## the gas-phase dissociative ionization e⁻ + BO(OH) → B(OH) + O⁺ + 2 e⁻
PBE0-D3(BJ)//ωB97X-D3(BJ) results
remark: not checked against measurements
thermochemical reaction threshold ΔE(0 K): 21.54 eV

## HfSi2 (Cmcm), jump of one host Hf atom into a neighboring Hf vacancy, 3.66 Å jump with fractional vector -1, 0, 0
PBEsol results
remark: not checked against measurements; another atom leaves its site on the way
migration energy Em: 5.50 eV